Simulation summary

Ru(0001) surface with a 1/4 ML p(2×2) oxygen adlayer in hcp hollow sites, Cl atom (bonded to 3 Ru of the surface; one of 2 alike) of reacted Cl2 (split into 2 × Cl (on Ru)), adsorbed at a surface density of 0.99 × 10¹⁴ per cm² by r2SCAN ΔSCF on r2SCAN+rVV10 geometries (remark: other products may be lower) → Cl 2p3/2 core-level binding energy relative to EF (calibrated against one experimental peak) 198.50 eV
clean Si(100)-p(2×2) with buckled dimers, Cl atom (bonded to Ta; Cl-Ta 2.30 Å) of intact adsorbed TaCl5, adsorbed at a surface density of 0.85 × 10¹⁴ per cm² by PBEsol ΔSCF on r2SCAN+rVV10 geometries (remark: its lab check passed, but had no case like this; partly dissociated, with a bond stretched by over 18%; at best metastable, as a reacted form is lower; less sure, as electrons probably drifted into a level that the hole pulls down; a charge-transfer final state, so the main line may lie higher) → chlorine 2p3/2 ionisation energy referred to the adsorbate-free surface's vacuum level after calibration against a single measured line 204.12 eV
bare (100) face of TiN, Cl atom (bonded to Mo) of intact adsorbed MoCl5, adsorbed at a surface density of 0.86 × 10¹⁴ per cm² by PBEsol ΔSCF on r2SCAN+rVV10 geometries (remark: its lab check passed, but had no case like this; may be in another magnetic state; a charge-transfer final state, so the main line may lie higher) → Cl 2p3/2 core-level binding energy relative to EF (calibrated against one experimental peak) 197.40 eV
clean (001)-oriented C54 TiSi₂ surface, Cl atom (bonded to Ti of the surface; one of 3 alike) of reacted Si2Cl6 (split into Cl2Si2 (on Si and Ti), 3 × Cl (on Ti) and Cl (on Si and Ti)), adsorbed at a surface density of 0.64 × 10¹⁴ per cm² by r2SCAN ΔSCF on r2SCAN+rVV10 geometries (remark: its lab check passed, but had no case like this; the thin slab distorts; the surface is metastable, as it has a lower form; other products may be lower) → Cl 2p3/2 core-level binding energy relative to EF (calibrated against one experimental peak) 197.75 eV
bare Mo(110), Cl atom (in Cl3MoO; bonded to Mo, and to 3 Mo of the surface) of the adsorbed product of the step MoOCl4 → MoOCl3* + Cl*, coverage 0.89 per nm² by PBEsol ΔSCF on r2SCAN+rVV10 geometries (remark: its lab check passed, but had no case like this; the product may have lower forms) → Cl 2p3/2 core-level binding energy relative to EF (calibrated against one experimental peak) 199.58 eV
HfO₂ (amorphous, 6.7 surface OH per nm²), Cl atom (bonded to Hf, and to Hf of the surface) of intact adsorbed HfCl4, adsorbed at a surface density of 0.84 × 10¹⁴ per cm² by r2SCAN ΔSCF on r2SCAN+rVV10 geometries (remark: its lab check passed, but had no case like this; one small patch, and a learned potential made the glass) → chlorine 2p3/2 ionisation energy referred to the adsorbate-free surface's vacuum level after calibration against a single measured line 203.19 eV
adsorbate-free Cu(111), Cl atom (bonded to 3 Cu of the surface; one of 2 alike) of reacted CCl4 (split into CCl2 (on Cu) and 2 × Cl (on Cu)), adsorbed at a surface density of 1.14 × 10¹⁴ per cm² by RPBE ΔSCF on r2SCAN+rVV10 geometries (remark: its lab check passed, but had no case like this; other products may be lower) → Cl 2p3/2 core-level binding energy relative to EF (calibrated against one experimental peak) 198.37 eV
bare (110) face of NiAl, Cl atom (bonded to 2 Al and Ni of the surface) of reacted SOCl2 (split into OS (on Al and Ni) and 2 × Cl (on Al and Ni)), adsorbed at a surface density of 1.08 × 10¹⁴ per cm² by r2SCAN ΔSCF on r2SCAN+rVV10 geometries (remark: its lab check passed, but had no case like this; other products may be lower) → Cl 2p3/2 core-level binding energy relative to EF (calibrated against one experimental peak) 198.77 eV
bare (110) surface of rutile TiO₂, Cl atom (bonded to Ti of the surface) of the adsorbed product of the step MoO2Cl2 → MoO2Cl* + Cl*, adsorbed at a surface density of 0.87 × 10¹⁴ per cm² by r2SCAN ΔSCF on r2SCAN+rVV10 geometries (remark: its lab check passed, but had no case like this; the product may have lower forms) → chlorine 2p3/2 ionisation energy referred to the adsorbate-free surface's vacuum level after calibration against a single measured line 203.94 eV
hydroxylated (0001) surface of α-Al₂O₃ with a bridging OH density of 15.3 nm⁻², Cl atom (bonded to Ge; accepting 2 H bonds from O; one of 2 alike) of intact adsorbed GeCl2, adsorbed at a surface density of 0.73 × 10¹⁴ per cm² by PBEsol ΔSCF on r2SCAN+rVV10 geometries (remark: its lab check passed, but had no case like this) → chlorine 2p3/2 ionisation energy referred to the adsorbate-free surface's vacuum level after calibration against a single measured line 202.82 eV
amorphous SiO2 with 4.1 OH per nm², Cl atom (bonded to Al; accepting an H bond from O) of intact adsorbed AlMe2Cl, coverage 0.69 per nm² by PBEsol ΔSCF on r2SCAN+rVV10 geometries (remark: its lab check passed, but had no case like this; one small patch, and a learned potential made the glass; the surface is metastable, as it has a lower form) → chlorine 2p3/2 ionisation energy referred to the adsorbate-free surface's vacuum level after calibration against a single measured line 204.29 eV
gaseous aluminium trichloride dimer (Al2Cl6), Cl atom (bonded to Al; one of 4 alike), isolated molecule by PBEsol ΔSCF on r2SCAN+rVV10 geometries (remark: its lab check passed, but lacked some of these elements) → Cl 2p3/2 core-electron binding energy (CEBE) relative to vacuum after calibration to a single measured line 206.16 eV, Cl 2p3/2 binding energy shift relative to Cl bonded to H in gas-phase HCl -1.23 eV